Calculated properties

Crystal	Symmetry	Method	Clamped-ion dielectric permittivity ε(∞)
ZrSe₃ (zirconium triselenide)	P2₁/m, #11	r2SCANh	7.87